First-principles data

| formula | symmetry | theory | remark | result | experimental value |
|---|---|---|---|---|---|
| K3NdAs2S8 | C2/c | r2SCAN+rVV10 | 4f levels left out | calculated least direct gap 2.14 eV | - |
| orthorhombic Ba5Sb2AsO | Cmc21 | HSE06 | - | calculated least direct gap 0.67 eV | - |
| triclinic C19H16FN3O | P-1 | HSE06 | - | calculated least direct gap 3.39 eV; calculated band gap with spin-orbit coupling 3.39 eV | - |
| triclinic C11H12N4S2 | P-1 | HSE06 | - | calculated least direct gap 2.91 eV; calculated band gap with spin-orbit coupling 2.81 eV | - |
| NaLiLa2S4 | Imma | HSE06 | - | calculated least direct gap 3.16 eV; calculated band gap with spin-orbit coupling 3.13 eV | - |
| monoclinic RbNbI6 | C2/c | r2SCAN+rVV10 | - | calculated least direct gap 0.68 eV; calculated band gap with spin-orbit coupling 0.43 eV | - |
| beta-B2O3 | Cmc21 | HSE06 | - | calculated least direct gap 10.89 eV; calculated band gap with spin-orbit coupling 10.64 eV | B2O3 (α, hexagonal, P3121): band gap = 9.0 eV |
| C12H14Cl2O5S | P-1 | HSE06 | - | calculated least direct gap 3.13 eV; calculated band gap with spin-orbit coupling 3.12 eV | - |
| cubic CeMn3Cr4O12 | Im-3 | HSE06 | - | calculated least direct gap 2.98 eV | - |
| monoclinic Cu3Fe2(SeO3)6 | P21/c | HSE06 | - | calculated least direct gap 3.36 eV | - |
| HfTiO4 | I41md | GW (G₀W₀@r2SCAN) | - | calculated least direct gap 4.33 eV; quasiparticle weight at valence top 0.74; quasiparticle weight at conduction bottom 0.74; calculated band gap with spin-orbit coupling 4.14 eV; calculated least direct gap with spin-orbit coupling 4.32 eV | HfTiO4 (orthorhombic, Pbcn): optical gap = 3.42 eV (film, annealed, indirect allowed transition, XPS Hf:Ti 0.38:0.62, optical absorption) |
| monoclinic Tl2Ce2US6 | C2/m | HSE06 | - | calculated least direct gap 2.52 eV | - |
| orthorhombic KO4H4F | Pbca | HSE06 | - | calculated least direct gap 6.97 eV; calculated band gap with spin-orbit coupling 6.97 eV | - |
| FrRhF4 | C2/c | HSE06 | - | calculated least direct gap 2.53 eV; calculated band gap with spin-orbit coupling 2.47 eV; calculated least direct gap with spin-orbit coupling 2.47 eV | - |
| rhombohedral KTlBa2I6 | R3 | r2SCAN+rVV10 | - | calculated least direct gap 4.22 eV; calculated band gap with spin-orbit coupling 3.76 eV | - |
| triclinic C26H20N6O12 | P-1 | HSE06 | - | calculated least direct gap 3.18 eV; calculated band gap with spin-orbit coupling 3.18 eV | - |